Within DFT-PBEsol, the Au monomer at an A step (square microfacet) on Zn(0001) (remark: the same calculation in r2SCAN+rVV10 missed its lab check on metal adatoms) is found to have an adatom adsorption energy at the lower step edge, referenced to the isolated atom (negative if bound) of -3.828 eV.
Within r2SCAN+rVV10//rev-vdW-DF2, SiHCl3 adsorbed on Si-terminated CoSi2(111) precovered with 2.7 Me-amd per nm² (1.49 nm² cell, Me-amd: N,N'-dimethylacetamidinate) (remark: the same calculation in rev-vdW-DF2 missed its lab check on clean surfaces; the layer has a lower arrangement that the search missed) is found to have a chemisorption or physisorption energy (negative if bound) of -0.45 eV.